First-principles data

At the PBEsol level, a (001) film of Ta4Mo (about 8 Å thick ({100} on the underlying cubic axes)) shows a work function φ of 4.01 eV. According to HSE06, tellurium at the bromine position (Te_Br) in tetragonal K2PtBr4 (space group P4/mmm) (substitution level 1/16) (remark: doubtful: the result may have an error that comes from the set-up or the analysis) has a largest local magnetic moment (spin contribution) of 0.362 μB. At the r2SCAN level, rhombohedral HfNiSi (space group R-3m) shows a cell parameter a of 4.079 angstrom and a c of 40.47 angstrom. At the HSE06 level, a neutral native yttrium interstitial (Y_i) in monoclinic Mg3Y2Si3N8 (space group Pm) (cell size N_atoms = 32) shows a theoretical electronic gap between occupied and empty levels of 1.008 eV, a total spin moment per cell of 1 μB and a largest local magnetic moment (spin contribution) of 0.095 μB. At the HSE06 level, FeCoNi8 (space group P4/m) shows a theoretical VBM–CBM gap of 0.00 eV. At the PBEsol level, antimony at the bismuth position (Sb_Bi) in cubic Ti6PdBi (space group Pm-3) (substitution level 1/4) shows a substitutional energy of -1.11 eV. At the r²SCAN+SOC level, the monoclinic PdAuAg4 (100) surface (space group C2/m) (4.3 Å thick film) shows a density of states within about 0.2 eV of the Fermi energy of 0.308 states/eV per atom. At the r2SCAN level, the hexagonal CoPdNi2 (11-20) surface (space group P-6m2) (7.7 Å thick film) shows a magnetic moment per atom of 0.93 μB/atom. At the r2SCAN level, a neutral carbon interstitial (C_i) in tetragonal Sc2NiIn (space group P4/mmm) (cell size N_atoms = 32) shows a density of states within about 0.4 eV of the Fermi energy of 0.527 states/eV per atom. According to PBEsol, the tetragonal LaScPd2 (110) surface (space group P4/mmm) (4.8 Å thick film) has a work function φ of 2.90 eV. At the mBEEF level, trigonal Sm2O2S (space group P-3m1) shows a magnetic moment per atom of 2.00 μB/atom. At the r2SCAN level, the monoclinic HfMnO4 (010) surface (space group P2/c) (15.4 Å thick film) (remark: not the ground state) shows a magnetic moment per atom of 0.50 μB/atom. At the SOGGA level, the (100) surface of MgAc2O4 (space group I4/mmm) (5.9 Å film) shows a theoretical minimum vertical band gap of 1.367 eV. According to LAK, the (110) surface of KNa2P (space group Fm-3m) (10.1 Å film) has a conduction band minimum below the vacuum level of 2.14 eV. At the PBEsol level, tungsten at the zinc position (W_Zn) (4-fold site) in hexagonal Zn2Mo3O8 (space group P63mc) (substitution level 1/4) (remark: doubtful: a label or description may not fit the structure that was computed) shows a density of states within about 0.4 eV of the Fermi energy of 0.316 states/eV per atom. According to BEEF-vdW, the tetragonal Mn2FeB2 (101) surface (space group P4/mbm) (7.7 Å thick film) has a magnetic moment per atom of 1.05 μB/atom. At the vdW-DF-cx level, In substituting for Pd (site 1 of 5) in MgPd14Sb (space group P4/mmm) (1 in 28) shows a density of states within about 0.4 eV of the Fermi energy of 1.056 states/eV per atom. At the r²SCAN+D3(BJ) level, monoclinic TaTi2SnS8 (space group C2/m) shows a cell parameter a of 23.80 angstrom, a b-axis length of 3.464 angstrom and a c of 6.177 angstrom. At the HLE16 level, the trigonal SrMg5P4 (11-20) surface (space group P-3m1) (8.4 Å thick film) shows a conduction band minimum below the vacuum level of 2.99 eV. According to TM, GaAl2N3 (space group I-4m2) (remark: doubtful: it includes the strain energy of another functional's geometry) has a formation energy of -1.13 eV per atom. According to PBEsol, orthorhombic Ag2SnS2Te (space group Cmc21) has a cell volume per atom of 26.2 Å^3/atom. According to rVV10, Mg2Al2S3Te2 (space group P-3m1) (remark: without LO-TO splitting) has a highest optical phonon frequency at Γ of 538 cm⁻¹. At the r²SCAN+SOC level, the hexagonal ZrZn3 (0001) surface (space group P63/mmc) (6.5 Å thick film) (remark: doubtful) shows a density of states within about 0.2 eV of the Fermi energy of 0.571 states/eV per atom. At the rVV10 level, molybdenum at the zirconium position (Mo_Zr) in monoclinic ZrTiTe4 (space group P2/m) (substitution level 1/4) shows a cell parameter a of 6.689 angstrom, a b-axis length of 3.882 angstrom, a c of 6.734 angstrom, a ⟨dNN⟩ (dopant site, 6-fold coordination) of 2.836 angstrom and a per-atom volume change ΔV/V0 of -1.871 %. At the r2SCAN level, the orthorhombic Mg5Pt6In (001) surface (space group Immm) (12.5 Å thick film) shows a γ_surf of 1.64 J m⁻². According to r2SCAN, copper at the iron position (Cu_Fe) (site 3 of 3) in orthorhombic MnFe3B4 (space group Pmm2) (substitution level 1/12) (remark: doubtful) has a substitutional energy of 1.61 eV. According to HLE17, a sheet of HfSnS4 (space group C2/c) (2 layers) has a conduction band minimum below the vacuum level of 6.99 eV. According to MACE-MPA-0 (machine-learned potential), the tetragonal Sr2Ca2Mg (110) surface (space group I4/mmm) (8.8 Å thick film) has a γ_surf of 0.38 J m⁻². At the r2SCAN level, iridium at the cobalt position (Ir_Co) in tetragonal CoNi (space group I41/amd) (substitution level 1/16) shows a substitutional energy of 0.02 eV. At the HSE06 level, a neutral vacant oxygen site (Va_O) (site 2 of 2) in monoclinic Ti6C2NO3 (space group C2/m) (cell size N_atoms = 36) shows a density of states within about 0.4 eV of the Fermi energy of 0.336 states/eV per atom. At the r2SCAN level, MnCo2Pt5 (space group Fmm2) shows a cell volume per atom of 14.4 Å^3/atom. At the PBEsol level, the tetragonal Sc4CoCu3 (110) surface (space group P4/mmm) (11.2 Å thick film) shows a work function φ of 3.62 eV.